Simulation summary

| Compound | Case | Method | Remark | Result |
|---|---|---|---|---|
| AlH(CH3)2 coadsorbed with a pre-existing Cp adlayer (3.0 per nm²) on Al/Sc-terminated Al3Sc(111) | slab cell with a surface area of 2.03 nm² | r2SCAN+rVV10//rev-vdW-DF2 | the same calculation in rev-vdW-DF2 missed its lab check on clean surfaces; the surface itself rearranges; may include a further rebuilding of the surface | E_ads (negative if bound) -1.38 eV |
| SiH3CH3 adsorbed on the Si-terminated (111) face of CoSi2 after preadsorption of 5.4 CH3 species per nm² | slab cell with a surface area of 1.12 nm² | rev-vdW-DF2 | this method missed its lab check on clean surfaces; the surface itself rearranges | E_ads (negative if bound) -0.33 eV; adsorption energy difference from the bare surface (positive if weaker) -0.05 eV |
| acetic acid adsorbed on GaN(0001), with H on three in four of the top Ga atoms | coverage 0.95 per nm², intact | ωB97M-V//r2SCAN+rVV10 | not checked against measurements; the slab has an unscreened polarization field; at best metastable, as a reacted form is lower in r2SCAN+rVV10 | adsorption energy E_ads (negative = exothermic) -1.66 eV |
| WBr5(ads) on Si-terminated t-WSi2(112) with preadsorbed Si (14.5 nm⁻²) | slab cell with a surface area of 1.24 nm² | RPBE//rev-vdW-DF2 | the same calculation in rev-vdW-DF2 missed its lab check on clean surfaces; it may split as it lands; the search may have missed a lower arrangement of the layer | E_ads (negative if bound) -1.50 eV; adsorption energy difference from the bare surface (positive if weaker) 0.24 eV |
| Hf(NMe2)4 adsorbed on AlN(10-10), with one F on each top Al and one H on each top N | molecularly adsorbed at 1.08 per nm² | ωB97M-V//r2SCAN+rVV10 | not checked against measurements | adsorption energy E_ads (negative = exothermic) -1.26 eV |
| 2,2,6,6-tetramethyl-3,5-heptanedione (enol) adsorbed on hydroxylated anatase TiO2(001), with 4.7 terminal OH per nm² | molecularly adsorbed at 0.39 per nm² | rev-vdW-DF2//r2SCAN+rVV10 | not checked against measurements; the real surface's reconstruction is left out | adsorption energy E_ads (negative = exothermic) -0.94 eV |
| chd adsorbed on Rh(111) precovered with 1.9 (MeCp) per nm² | 1.57 nm² cell, chd: 1,3-cyclohexadiene | r2SCAN+rVV10//rev-vdW-DF2 | the same calculation in rev-vdW-DF2 missed its lab check on clean surfaces; the slab's lower magnetic state isn't used | E_ads (negative if bound) -2.53 eV |
| adsorbed GaCl3 on Si(111):H with every surface Si site bearing one H | molecularly adsorbed at 0.87 per nm² | RPBE-D3//r2SCAN+rVV10 | not checked against measurements; counts from the monomer, though the vapour can be largely dimers | adsorption energy E_ads (negative = exothermic) -0.52 eV |
| MeOH adsorbed on bare zinc-blende ZnS(110) | molecularly adsorbed at 0.82 per nm² | RPBE-D3//r2SCAN+rVV10 | the same calculation in r2SCAN+rVV10 missed its lab check | adsorption energy E_ads (negative = exothermic) -0.81 eV |
| SiCl3F on ZrSi2(021) (axes c < a < b), Si termination | - | r2SCAN+rVV10//rev-vdW-DF2 | the same calculation in rev-vdW-DF2 missed its lab check | E_ads (negative if bound) -0.37 eV; formation energy referenced to gas-phase HF, SiH4, HCl and H2 -4.23 eV |
| SiH3(NMe2) adsorbed on bare Nb(110) | molecularly adsorbed at 0.81 per nm² | vdW-DF2 | the same calculation in r2SCAN+rVV10 missed its lab check; at best metastable, as a reacted form is lower in r2SCAN+rVV10 | adsorption energy E_ads (negative = exothermic) -1.50 eV |
| O3 adsorbate on the (110) face of fluorinated rutile GeO2, 5.6 terminal F/nm² and 5.6 bridging F/nm² | molecularly adsorbed at 0.93 per nm² | RPBE-D3//r2SCAN+rVV10 | not checked against measurements; depends on the slab's thickness | adsorption energy E_ads (negative = exothermic) -0.15 eV |
| HCHO adsorbate on Ir(100) | - | r2SCAN+rVV10//rev-vdW-DF2 | the same calculation in rev-vdW-DF2 missed its lab check | E_ads (negative if bound) -1.83 eV; reaction energy to form it from the gases CH4, H2O and H2 0.78 eV |
| CH3 on Al/Ni-terminated NiAl(110) + 2.4 dmap/nm² precoverage | 1.64 nm² cell, dmap: 1-dimethylamino-2-propoxide | rev-vdW-DF2 | this method missed its lab check on clean surfaces; the layer rearranges into a lower form than its reference | E_ads (negative if bound) -1.55 eV |
| NiCp2 adsorbed on Ni/Si-terminated NiSi(111) precovered with 2.6 N(CH3)2 per nm² | slab cell with a surface area of 1.54 nm² | rev-vdW-DF2 | this method missed its lab check on clean surfaces | E_ads (negative if bound) -1.15 eV; adsorption energy difference from the bare surface (positive if weaker) 0.75 eV |
| GaMe3 adsorbed on α-cristobalite SiO2(101) with 4.9 Cl per nm² | molecularly adsorbed at 0.61 per nm² | rev-vdW-DF2//r2SCAN+rVV10 | not checked against measurements; at best metastable, as a reacted form is lower in r2SCAN+rVV10 | adsorption energy E_ads (negative = exothermic) -0.31 eV |
| Ru(CO)4 adsorbed on Ru/Si-terminated CsCl-type RuSi(110) precovered with 16.5 Ru per nm² | slab cell with a surface area of 0.97 nm² | RPBE//rev-vdW-DF2 | the same calculation in rev-vdW-DF2 missed its lab check on clean surfaces; the program warned about an electronic state; an adsorbed state may be short-lived; it may split as it lands | E_ads (negative if bound) -3.31 eV |
| SiF4 adsorbed on aminated monoclinic HfO2(001), with 3.8 bridging NH2 and 3.8 bridging OH per nm² | coverage 0.95 per nm², intact | rev-vdW-DF2//r2SCAN+rVV10 | not checked against measurements; the surface is metastable, as it has a lower form | adsorption energy E_ads (negative = exothermic) -0.94 eV |
| W(NtBu)2(NMe2)2 adsorbed on bare β-Ga2O3(010) | coverage 0.49 per nm², intact | RPBE-D3//r2SCAN+rVV10 | not checked against measurements; the surface is metastable, as it has a lower form | adsorption energy E_ads (negative = exothermic) -3.33 eV |
| Si2H6 on Si-terminated NiSi2(111) with 15.6 Ni atoms per nm² preadsorbed | slab cell with a surface area of 1.15 nm² | rev-vdW-DF2 | this method missed its lab check on clean surfaces; the surface itself rearranges; an adsorbate has partly split | E_ads (negative if bound) -2.71 eV |
| Al(CH3O)I2 on the Al-terminated (110) surface of D0₂₃ ZrAl3 | - | r2SCAN+rVV10//rev-vdW-DF2 | the same calculation in rev-vdW-DF2 missed its lab check | E_ads (negative if bound) -3.20 eV; formation energy E_f with respect to solid aluminum and gaseous CH4, H2O, HI and H2 -4.61 eV |
| C2H5-precovered Ru(0001) (3.9 C2H5 per nm²) with adsorbed RuCl2(CO)3 | slab cell with a surface area of 1.02 nm² | RPBE//rev-vdW-DF2 | the same calculation in rev-vdW-DF2 missed its lab check on clean surfaces | E_ads (negative if bound) -1.35 eV |
| SiMe4 adsorbed on bare GaAs(110) | molecularly adsorbed at 0.74 per nm² | rev-vdW-DF2//r2SCAN+rVV10 | the same calculation in r2SCAN+rVV10 missed its lab check | adsorption energy E_ads (negative = exothermic) -0.39 eV |
| Si3H8 adsorbed on the Si-terminated (10-12) face of TaSi2 after preadsorption of 7.9 CH3O species per nm² | slab cell with a surface area of 1.53 nm² | rev-vdW-DF2 | this method missed its lab check on clean surfaces; the surface itself rearranges; the layer rearranges into a lower form than its reference; an adsorbed state may be short-lived; it may split as it lands; the layer has a lower arrangement that the search missed; the search may have missed a lower arrangement of the layer; may include a further rebuilding of the surface | E_ads (negative if bound) -0.38 eV |